Computed values

## ScPd₆Au₂ (P4₂/mnm)
r²SCAN results
heat of formation: -0.47 eV per atom

## Y₂RhSn₂ (C2/m)
r²SCAN results
heat of formation: -0.91 eV per atom

## Mg₂Hg₂RuO₆ (C2/m)
r²SCAN results
heat of formation: -1.51 eV per atom

## Co₂Nb₄MoSe₁₂ (C2/m)
r²SCAN+rVV10 results
heat of formation: -0.74 eV per atom